* CH3CH(CH3)OH* dissociation to CH3CH(CH2)OH* + H* on Cl/Ru(0001) with 5.9 Cl atoms/nm², in-plane cell area 1.02 nm²: harmonic transition-state theory on RPBE//rev-vdW-DF2 (remark: may be too fast, as any rise to the separated fragments isn't counted) log10 of the forward rate constant in s⁻¹ at 200 °C 2.1, log10 of the forward rate constant in s⁻¹ at 300 °C 3.8, log10 of the forward rate constant in s⁻¹ at 400 °C 5.0
* splitting of SiF4* into SiF3* and F* on Si-terminated RhSi(011) in the MnP structure type, indexed with b < a < c, precovered by 15.2 Si per square nanometre, in-plane cell area 1.58 nm²: harmonic transition-state theory on r2SCAN+rVV10//rev-vdW-DF2 (remark: the same calculation in rev-vdW-DF2 missed its lab check on clean surfaces' barriers) log10 of the forward rate constant in s⁻¹ at 200 °C 3.1, log10 of the forward rate constant in s⁻¹ at 300 °C 4.7, log10 of the forward rate constant in s⁻¹ at 400 °C 5.7, common logarithm of the rate constant of the back reaction in s⁻¹ per site, at 300 °C and unit coverages -1.5, log10 of the reaction probability per gas-surface collision at 300 °C -7.9
* the reaction SiH4* → SiH3* + H* on Si-terminated NiSi2(111) precovered with 13.0 Ni per nm², 1.15 nm² cell: harmonic transition-state theory on optB88-vdW//rev-vdW-DF2 (remark: the same calculation in rev-vdW-DF2 missed its lab check on clean surfaces' barriers) log10 of the forward rate constant in s⁻¹ at 200 °C 12.2, log10 of the forward rate constant in s⁻¹ at 300 °C 12.4, log10 of the forward rate constant in s⁻¹ at 400 °C 12.5, common logarithm of the rate constant of the back reaction in s⁻¹ per site, at 300 °C and unit coverages 10.3, log10 of the reaction probability per gas-surface collision at 300 °C 0.0
* step HCOOH* + Cl* → HCOO* + HCl* on Mo(321) with a preadsorbed Cl coverage of 7.2 nm⁻², in-plane cell area 1.11 nm²: harmonic transition-state theory on optB88-vdW//rev-vdW-DF2 (remark: the same calculation in rev-vdW-DF2 missed its lab check on clean surfaces' barriers; the layer rearranges into a higher form than its reference, and a lower one may exist; the barrier may be too high, as the path starts above the reactants' lowest state) common logarithm of the rate constant of the forward reaction in s⁻¹ per site, at 200 °C and unit coverages -4.0, common logarithm of the rate constant of the forward reaction in s⁻¹ per site, at 300 °C and unit coverages -0.9, common logarithm of the rate constant of the forward reaction in s⁻¹ per site, at 400 °C and unit coverages 1.3
* elementary step AlH(CH3)2* + NiCl2* → AlH(CH3)2Cl* + NiCl* on Al-terminated Ni2Al3(10-11): harmonic transition-state theory on r2SCAN+rVV10//rev-vdW-DF2 (remark: the same calculation in rev-vdW-DF2 missed its lab check on barriers) common logarithm of the rate constant of the forward reaction in s⁻¹ per site, at 200 °C and unit coverages 8.5, common logarithm of the rate constant of the forward reaction in s⁻¹ per site, at 300 °C and unit coverages 9.1, common logarithm of the rate constant of the forward reaction in s⁻¹ per site, at 400 °C and unit coverages 9.6, common logarithm of the rate constant of the back reaction in s⁻¹ per site, at 300 °C and unit coverages 9.1
* reaction Al(acac)I* → AlI* + acac* on Al/Cu-terminated θ-CuAl2(101), acac: acetylacetonate: harmonic transition-state theory on r2SCAN+rVV10//rev-vdW-DF2 (remark: the same calculation in rev-vdW-DF2 missed its lab check on barriers) log10 of the forward rate constant in s⁻¹ at 200 °C 1.4, log10 of the forward rate constant in s⁻¹ at 300 °C 3.8, log10 of the forward rate constant in s⁻¹ at 400 °C 5.5, common logarithm of the rate constant of the back reaction in s⁻¹ per site, at 300 °C and unit coverages 7.8
* surface reaction CH3CH2CHC_ads → CH3CHCHC_ads + H_ads on single-crystal Rh(100): harmonic transition-state theory on rev-vdW-DF2 (remark: this method missed its lab check on barriers) log10 of the forward rate constant in s⁻¹ at 200 °C 9.0, log10 of the forward rate constant in s⁻¹ at 300 °C 9.6, log10 of the forward rate constant in s⁻¹ at 400 °C 10.1, common logarithm of the rate constant of the back reaction in s⁻¹ per site, at 300 °C and unit coverages 7.1
* reaction MoH(Cp)* → Mo(Cp)* + H* on Si-terminated Mo5Si3(110): harmonic transition-state theory on RPBE//rev-vdW-DF2 log10 of the forward rate constant in s⁻¹ at 200 °C 12.5, log10 of the forward rate constant in s⁻¹ at 300 °C 12.7, log10 of the forward rate constant in s⁻¹ at 400 °C 12.7, common logarithm of the rate constant of the back reaction in s⁻¹ per site, at 300 °C and unit coverages 11.6
* CH3CH(CH3)NCHCHNC(CH2)CH3_ad → CH3CH(CH3)NCH_ad + CH3C(CH2)NCH_ad on NiSi(010) (Ni/Si-term., b < a < c): harmonic transition-state theory on rev-vdW-DF2 (remark: this method missed its lab check on barriers; the saddle has no imaginary mode on a rigid slab) log10 of the forward rate constant in s⁻¹ at 200 °C -1.0, log10 of the forward rate constant in s⁻¹ at 300 °C 1.5, log10 of the forward rate constant in s⁻¹ at 400 °C 3.2, common logarithm of the rate constant of the back reaction in s⁻¹ per site, at 300 °C and unit coverages 0.0, log10 of the reaction probability per gas-surface collision at 300 °C 0.0
* H scission step BHOC(CH3)(CHC(CH3)(O))* → BOC(CH3)(CHC(CH3)(O))* + H* on the (111) facet of Pt: harmonic transition-state theory on r2SCAN+rVV10//rev-vdW-DF2 (remark: the same calculation in rev-vdW-DF2 missed its lab check on barriers; the saddle has no imaginary mode on a rigid slab) log10 of the forward rate constant in s⁻¹ at 200 °C 12.6, log10 of the forward rate constant in s⁻¹ at 300 °C 12.6, log10 of the forward rate constant in s⁻¹ at 400 °C 12.6, common logarithm of the rate constant of the back reaction in s⁻¹ per site, at 300 °C and unit coverages 4.9
* loss of one H atom from adsorbed CHCHCCHC to the Co/Si-terminated CoSi2(110) surface, leaving CHCHCCC* and H*: harmonic transition-state theory on rev-vdW-DF2 (remark: this method missed its lab check on barriers) log10 of the forward rate constant in s⁻¹ at 200 °C 2.9, log10 of the forward rate constant in s⁻¹ at 300 °C 4.8, log10 of the forward rate constant in s⁻¹ at 400 °C 6.0, common logarithm of the rate constant of the back reaction in s⁻¹ per site, at 300 °C and unit coverages 8.2
* scission of surface-bound CNH2 into surface-bound NH2 and a carbon adatom on the Al/Ru termination of RuAl(110): harmonic transition-state theory on rev-vdW-DF2 (remark: this method missed its lab check on barriers) log10 of the forward rate constant in s⁻¹ at 200 °C -0.1, log10 of the forward rate constant in s⁻¹ at 300 °C 2.2, log10 of the forward rate constant in s⁻¹ at 400 °C 3.7, common logarithm of the rate constant of the back reaction in s⁻¹ per site, at 300 °C and unit coverages 2.7